Calculated properties

BaGd2NiO5 in Immm, No. 71 was studied in PBEsol, quasi-harmonic to first order, where its average linear thermal expansion coefficient at 300 K (PBEsol) equals 12.5 ppm/°C, its DFT-PBEsol average linear TEC in the range 300–1000 K equals 13.6 ppm/°C, its average Grüneisen parameter at 300 K (PBEsol) equals 1.99 and its isochoric thermal pressure coefficient at 300 K calculated with the PBEsol functional equals 5.18 MPa/K.